DFT results

Q: What does DFT (PBEsol) give for cubic OsMg₄N₄ in P4̄3m, cubic?
A: The calculated density is 5.100 g/cm^3, the average nearest-neighbor distance ⟨dNN⟩ is 2.071 angstrom, the a-axis length is 4.818 angstrom and the average Os-site bond length (4 nearest neighbors) is 2.040 angstrom.

Q: What does DFT (r2SCAN) give for CuAu-ordered AlGaN₂?
A: The calculated density is 4.754 g/cm^3, the average nearest-neighbor distance ⟨dNN⟩ is 1.906 angstrom, the a-axis length is 3.138 angstrom, the c-axis lattice parameter is 4.423 angstrom and the average N-site bond length (4 nearest neighbors) is 1.920 angstrom.

Q: What does DFT (PBEsol) give for trigonal B₂NSb in P3m1, trigonal?
A: The calculated density is 5.582 g/cm^3, the average nearest-neighbor distance ⟨dNN⟩ is 1.777 angstrom, the a-axis length is 3.170 angstrom, the c-axis lattice parameter is 5.379 angstrom and the average Sb-site bond length (4 nearest neighbors) is 2.175 angstrom.

Q: What does r2SCAN+rVV10 give for HfGeNb2O8 in Pmm2?
A: The calculated density is 7.338 g/cm^3, the average nearest-neighbor distance ⟨dNN⟩ is 1.985 angstrom, the a-axis length is 3.477 angstrom, the b-axis lattice constant is 3.530 angstrom, the c-axis lattice parameter is 10.42 angstrom and the average Nb-site bond length (4 nearest neighbors) is 1.989 angstrom.

Task: estimate the DFT (PBEsol) result for monoclinic AlB₂N₂P in Cm, monoclinic.
Answer: calculated density 2.310 g/cm^3, average nearest-neighbor distance ⟨dNN⟩ 1.542 angstrom, a-axis length 14.70 angstrom, b-axis lattice constant 2.909 angstrom, c-axis lattice parameter 9.034 angstrom and conventional-cell β 126.8 °

Task: estimate the DFT (PBE) result for rhombohedral TlYbSSe in R3m, rhombohedral.
Answer: calculated density 7.754 g/cm^3 and average nearest-neighbor distance ⟨dNN⟩ 2.904 angstrom

Q: What does DFT (LDA) give for tetragonal SnTaBa₂O₆ in P4/mmm, tetragonal?
A: The calculated density is 7.687 g/cm^3, the average nearest-neighbor distance ⟨dNN⟩ is 2.182 angstrom, the a-axis length is 5.943 angstrom, the c-axis lattice parameter is 4.099 angstrom and the average Ba-site bond length (12 nearest neighbors) is 2.950 angstrom.

Task: estimate the rVV10 result for rhombohedral SnDyPBr in R3m, rhombohedral.
Answer: calculated density 5.608 g/cm^3, average nearest-neighbor distance ⟨dNN⟩ 2.850 angstrom, a-axis length 4.120 angstrom, c-axis lattice parameter 23.70 angstrom and average Dy-site bond length (6 nearest neighbors) 2.931 angstrom

Q: What does DFT (PBE) give for monoclinic NiMn₃Sb₃As₅ in Pm, monoclinic (remark: not the ground state)?
A: The calculated density is 7.467 g/cm^3, the average nearest-neighbor distance ⟨dNN⟩ is 2.446 angstrom, the a-axis length is 5.554 angstrom, the b-axis lattice constant is 3.059 angstrom, the c-axis lattice parameter is 12.61 angstrom and the conventional-cell β is 90.94 °.

Task: estimate the DFT (PBEsol) result for monoclinic Mo₂NbV in P2/m, monoclinic.
Answer: calculated density 9.152 g/cm^3, average nearest-neighbor distance ⟨dNN⟩ 2.669 angstrom, a-axis length 2.740 angstrom, b-axis lattice constant 4.361 angstrom, c-axis lattice parameter 5.172 angstrom and conventional-cell β 99.62 °

Task: estimate the DFT (PBE) result for hexagonal ReHf in P6̄m2, hexagonal.
Answer: calculated density 16.58 g/cm^3, average nearest-neighbor distance ⟨dNN⟩ 2.793 angstrom, a-axis length 3.156 angstrom, c-axis lattice parameter 4.234 angstrom and average Re-site bond length (12 nearest neighbors) 2.975 angstrom

Q: What does DFT (PBE) give for hexagonal Pb₂CGe in P6₃mc, hexagonal?
A: The calculated density is 8.056 g/cm^3, the average nearest-neighbor distance ⟨dNN⟩ is 2.455 angstrom, the a-axis length is 4.102 angstrom, the c-axis lattice parameter is 14.12 angstrom and the average distance from the Pb site to its first coordination shell is 2.424 angstrom.

Q: What does DFT (PBEsol) give for hexagonal AgK₅S₃ in P6̄2m, hexagonal?
A: The calculated density is 2.305 g/cm^3, the average nearest-neighbor distance ⟨dNN⟩ is 2.852 angstrom, the a-axis length is 8.456 angstrom, the c-axis lattice parameter is 4.647 angstrom and the average distance from the S site to its first coordination shell is 2.478 angstrom.

Task: estimate the DFT (PBE) result for orthorhombic CuAg₅Sb₂ in Pmm2, orthorhombic.
Answer: calculated density 9.180 g/cm^3, average nearest-neighbor distance ⟨dNN⟩ 2.923 angstrom, a-axis length 4.843 angstrom, b-axis lattice constant 5.920 angstrom, c-axis lattice parameter 5.341 angstrom and average Sb-site bond length (12 nearest neighbors) 3.019 angstrom

Q: What does DFT (PBE) give for WN in P63/mmc (at 8 GPa)?
A: The calculated density is 16.46 g/cm^3, the average nearest-neighbor distance ⟨dNN⟩ is 2.177 angstrom and the closest interatomic contact involving tungsten is 2.177 angstrom.
In the lab, WN (phase not stated) at ambient pressure shows a density of 15940 kg/m³.

Task: estimate the DFT (PBE) result for orthorhombic MgGeO₂ in Cmc2₁, orthorhombic.
Answer: calculated density 4.323 g/cm^3, average nearest-neighbor distance ⟨dNN⟩ 1.944 angstrom, a-axis length 4.313 angstrom, b-axis lattice constant 4.602 angstrom, c-axis lattice parameter 9.982 angstrom and average Mg-site bond length (5 nearest neighbors) 2.203 angstrom

Task: estimate the DFT (PBE) result for Sr2ZnMoO6 in Fm-3m (-2% biaxial strain in the (110) plane).
Answer: calculated density 5.705 g/cm^3, average nearest-neighbor distance ⟨dNN⟩ 2.097 angstrom, min. O–1NN distance 1.905 angstrom, longest center-to-vertex distance in the O coordination polyhedron 2.085 angstrom and perpendicular strain ε⊥ along the (110) normal 1.733 %

Task: estimate the DFT (PBEsol) result for cubic Sr2NiWO6 in Fm-3m.
Answer: calculated density 7.066 g/cm^3, average nearest-neighbor distance ⟨dNN⟩ 2.098 angstrom, a-axis length 7.846 angstrom and average Ni-site bond length (6 nearest neighbors) 2.004 angstrom
As measured, Sr2NiWO6 (tetragonal double perovskite, I4/m) has a density of 6.97 g/cm³ (powder, nanostructure, 292 K, X-ray density, nanocrystalline, 49 nm crystallites, XRD Rietveld refinement).

Task: estimate the DFT (PBEsol) result for cubic PbCl₂ in Fm3̄m, cubic (uniaxial strain ε = +3% along [110]).
Answer: calculated density 5.523 g/cm^3, average nearest-neighbor distance ⟨dNN⟩ 2.976 angstrom, min. Pb–1NN distance 2.976 angstrom, longest center-to-vertex distance in the Pb coordination polyhedron 3.038 angstrom and mean transverse strain ε_trans -1.115 %
Measurements on unstrained PbCl2 (Pnma) find a density of 5.85 g/cm³ (specific gravity).

Q: What does DFT (PBEsol) give for monoclinic Pb₂Si₃ in Cm, monoclinic?
A: The calculated density is 6.102 g/cm^3, the average nearest-neighbor distance ⟨dNN⟩ is 2.498 angstrom, the a-axis length is 21.99 angstrom, the b-axis lattice constant is 4.241 angstrom, the c-axis lattice parameter is 6.043 angstrom and the conventional-cell β is 105.6 °.

Q: What does PBE+D3(BJ) give for trigonal Zr₃Se₂Te₄ in P3m1, trigonal?
A: The calculated density is 6.422 g/cm^3, the average nearest-neighbor distance ⟨dNN⟩ is 2.797 angstrom, the a-axis length is 3.824 angstrom, the c-axis lattice parameter is 19.23 angstrom and the average Zr-site bond length (6 nearest neighbors) is 2.822 angstrom.

Q: What does DFT (r2SCAN) give for YScGaN3 in C2/m?
A: The calculated density is 5.636 g/cm^3, the average nearest-neighbor distance ⟨dNN⟩ is 2.111 angstrom, the a-axis length is 10.86 angstrom, the b-axis lattice constant is 3.313 angstrom, the c-axis lattice parameter is 8.848 angstrom and the conventional-cell β is 114.6 °.

Task: estimate the DFT (PBE) result for delta-SnAu.
Answer: calculated density 10.98 g/cm^3, average nearest-neighbor distance ⟨dNN⟩ 2.872 angstrom, a-axis length 4.414 angstrom, c-axis lattice parameter 5.659 angstrom and average Au-site bond length (8 nearest neighbors) 2.893 angstrom
In experiments on it, the density is 11.6 g/cm³ (NiAs type) and a = 4.31, c = 5.51 Å (NiAs type).

Task: estimate the DFT (PBEsol) result for monoclinic Nb₂Ta₂Si₃Ge in Pm, monoclinic.
Answer: calculated density 9.213 g/cm^3, average nearest-neighbor distance ⟨dNN⟩ 2.647 angstrom, a-axis length 4.896 angstrom, b-axis lattice constant 3.243 angstrom, c-axis lattice parameter 7.999 angstrom and conventional-cell β 90.01 °

Q: What does DFT (PBE) give for tetragonal Co₂HfSc in P4/mmm, tetragonal (P4/mmm atomic arrangement with 33% mixed pairs)?
A: The calculated density is 9.050 g/cm^3 and the average nearest-neighbor distance ⟨dNN⟩ is 2.711 angstrom.

Task: estimate the DFT (PBE) result for linnaeite (Co₃S₄) (biaxial ε∥ = -1%, (001) plane).
Answer: calculated density 5.110 g/cm^3, average nearest-neighbor distance ⟨dNN⟩ 2.156 angstrom, min. S–1NN distance 2.119 angstrom, longest center-to-vertex distance in the S coordination polyhedron 2.257 angstrom and perpendicular strain ε⊥ along the (001) normal 0.978 %
As measured, unstrained Co3S4 (linnaeite, spinel type, Fd-3m) has a density of 4.8772 g/cm³ (298 K, X-ray diffraction).

Task: estimate the DFT (PBEsol) result for cubic AlRbO₂ in Fd3̄m, cubic (biaxial ε∥ = +2.4%, (001) plane).
Answer: calculated density 3.637 g/cm^3, average nearest-neighbor distance ⟨dNN⟩ 2.128 angstrom, min. Rb–1NN distance 3.259 angstrom, longest center-to-vertex distance in the Rb coordination polyhedron 3.501 angstrom and perpendicular strain ε⊥ along the (001) normal -3.334 %

Task: estimate the DFT (LDA) result for trigonal CSi₃ in P3m1, trigonal.
Answer: calculated density 2.799 g/cm^3, average nearest-neighbor distance ⟨dNN⟩ 2.010 angstrom, a-axis length 3.353 angstrom, c-axis lattice parameter 5.866 angstrom and average C-site bond length (4 nearest neighbors) 1.982 angstrom

Task: estimate the DFT (PBE) result for trigonal Zn₂SSe in P3m1, trigonal.
Answer: calculated density 4.599 g/cm^3, average nearest-neighbor distance ⟨dNN⟩ 2.390 angstrom, a-axis length 3.945 angstrom, c-axis lattice parameter 6.478 angstrom and average Zn-site bond length (4 nearest neighbors) 2.421 angstrom

Q: What does rev-vdW-DF2 give for TiSi5C5Sn in P3m1?
A: The calculated density is 4.099 g/cm^3, the average nearest-neighbor distance ⟨dNN⟩ is 1.984 angstrom, the a-axis length is 3.096 angstrom, the c-axis lattice parameter is 17.91 angstrom and the average distance from the Ti site to its first coordination shell is 2.683 angstrom.

Task: estimate the DFT (r2SCAN) result for Pb3SeTe2 in P-3m1.
Answer: calculated density 8.022 g/cm^3, average nearest-neighbor distance ⟨dNN⟩ 3.185 angstrom, a-axis length 4.536 angstrom, c-axis lattice parameter 11.10 angstrom and average Pb-site bond length (6 nearest neighbors) 3.208 angstrom

Q: What does DFT (PBE) give for rhombohedral FeNi₃ in R3̄m, rhombohedral?
A: The calculated density is 8.671 g/cm^3, the average nearest-neighbor distance ⟨dNN⟩ is 2.501 angstrom, the a-axis length is 2.501 angstrom, the c-axis lattice parameter is 24.59 angstrom and the closest interatomic contact involving nickel is 2.501 angstrom.